Computed values

formula	symmetry	case	functional	result
D019 MoIr3	-	(20-21) facet	DFT-r2SCAN	work function 5.17 eV
CrTiN2	R-3m	-	DFT-r2SCAN	formation energy -1.37 eV per atom
AgZn2InS4	I-4	carriers: electrons	a model fitted to full electron-phonon transport (PBEsol, on bands fitted to HSE06's)	best power factor with electrons, as a mean over directions, by a model fitted to full matrix elements 4.8 μW/(cm K²)
Na4SnO4	P-1	-	DFT-r2SCAN	bulk modulus 54 GPa
CaY2BeO5	Pnma	-	DFT-r2SCAN	density 5.08 g/cm³; energy above competing phases 97 meV/atom; cohesive energy 6.58 eV/atom
eta-Nb3Ni2Si	-	-	DFT-r2SCAN	bulk modulus 199 GPa
Bi4As2Se3	P-3m1	-	evGW0	calculated band gap 0.76 eV
Ti4ON	P2/m	-	DFT-r2SCAN	phonon-limited resistivity at 300 K along the best direction in r2SCAN 25.47 μΩ cm; ratio of the highest to the lowest resistivity by direction in r2SCAN 2.94; phonon-limited resistivity at 77 K by Ziman's formula in r2SCAN 3.88 μΩ cm; rise of the phonon-limited resistivity with temperature at 300 K in r2SCAN 0.420 % per K; Drude lifetime of the electrons at 300 K in r2SCAN 11.4 fs; plasma energy in r2SCAN 3.13 eV